{"formula": "Ir(111)/Pca2_1-Hf₀.₅Zr₀.₅O₂(111)/Ir(111) junction in short circuit", "case": "6 cation planes thick, ordered alloy, fcc Ir strained to fit the film, abrupt single-domain model, polarization counted from cubic fluorite, with 1/2 O added and 1/2 H added for each outermost cation at its top interface", "xc": "TASK on r2SCAN+rVV10 geometries", "remark": "not checked against measurements", "ΔΦ_Bn (mean of top and bottom interfaces, up minus down polarization) [eV]": 0.14}
{"formula": "a shorted capacitor of polar (Pca21) Hf0.5Zr0.5O2 (001) between Ti-ended TiN(111) electrodes", "case": "8 cation planes thick, ordered alloy, rock-salt TiN strained to fit the film, abrupt single-domain model, polarization counted from cubic fluorite, with Sc in place of all the outermost cations and 1/2 O removed for each outermost cation at its top interface", "xc": "RPBE on r2SCAN+rVV10 geometries", "remark": "not checked against measurements; electrons in the film probably pin an interface's barrier", "ΔΦ_Bn (mean of top and bottom interfaces, up minus down polarization) [eV]": -0.54}
{"formula": "shorted capacitor of polar (Pca21) Hf0.5Zr0.5O2 (001) on Ti-ended TiN(111) and under Pd(111)", "case": "8 cation planes thick, ordered alloy, rock-salt TiN and fcc Pd strained to fit the film, abrupt single-domain model, polarization counted from cubic fluorite", "xc": "PBEsol on r2SCAN+rVV10 geometries", "remark": "not checked against measurements; the top electrode is strained by up to 5.4%", "ΔΦ_Bn (mean of top and bottom interfaces, up minus down polarization) [eV]": 0.94, "E_up − E_down per unit area [J/m^2]": -2.04}
{"formula": "shorted metal-ferroelectric-metal structure of Pca2_1 HfO₂(001) with Mo(110) as top and bottom electrodes", "case": "8 cation planes thick, bcc Mo strained to fit the film, abrupt single-domain model, polarization counted from cubic fluorite, with 1 O added for each outermost cation at its top interface", "xc": "PBEsol on r2SCAN+rVV10 geometries", "remark": "not checked against measurements", "ΔΦ_Bn (mean of top and bottom interfaces, up minus down polarization) [eV]": -0.38}
{"formula": "shorted metal-ferroelectric-metal structure of Pca2_1 Hf₀.₅Zr₀.₅O₂(001) with Mo(110) as top and bottom electrodes", "case": "8 cation planes thick, ordered alloy, bcc Mo strained to fit the film, abrupt single-domain model, polarization counted from cubic fluorite, with Zr in place of all the outermost cations at its top interface", "xc": "r2SCAN+rVV10", "remark": "not checked against measurements", "ΔΦ_Bn (mean of top and bottom interfaces, up minus down polarization) [eV]": 0.26, "E_up − E_down per unit area [J/m^2]": -0.05, "bias V_TE on the top electrode for degenerate ±P states (linear approximation) [V]": 0.04}
{"formula": "parallel-plate capacitor of wurtzite-type Al₀.₆₇Sc₀.₃₃N(0001) with both Mo(110) plates grounded", "case": "8 cation planes thick, ordered alloy with zigzag chains of the rarer cation, bcc Mo strained to fit the film, abrupt single-domain model, with 1/3 N removed for each outermost cation at its top interface", "xc": "LDA on r2SCAN+rVV10 geometries", "remark": "not checked against measurements", "ΔΦ_Bn (mean of top and bottom interfaces, up minus down polarization) [eV]": -0.09, "E_up − E_down per unit area [J/m^2]": 0.37}
{"formula": "shorted capacitor of wurtzite Al0.67Sc0.33N (0001) on Pt(111) and under Nb-ended NbN(111)", "case": "8 cation planes thick, ordered alloy with zigzag chains of the rarer cation, fcc Pt and rock-salt NbN strained to fit the film, abrupt single-domain model", "xc": "LDA on r2SCAN+rVV10 geometries", "remark": "not checked against measurements; the top electrode is strained by up to 5.0%; a band edge is near the Fermi level in r2SCAN+rVV10, so carriers may spill into the film", "ΔΦ_Bn (mean of top and bottom interfaces, up minus down polarization) [eV]": -0.77}
{"formula": "shorted metal-ferroelectric-metal structure of Pca2_1 Hf₀.₅Zr₀.₅O₂(001) with W(110) as top and bottom electrodes", "case": "8 cation planes thick, ordered alloy, bcc W strained to fit the film, abrupt single-domain model, polarization counted from cubic fluorite, with Ta in place of the metal of the electrode's first plane at its top interface", "xc": "PBEsol on r2SCAN+rVV10 geometries", "remark": "not checked against measurements", "ΔΦ_Bn (mean of top and bottom interfaces, up minus down polarization) [eV]": -0.22, "E_up − E_down per unit area [J/m^2]": 0.55}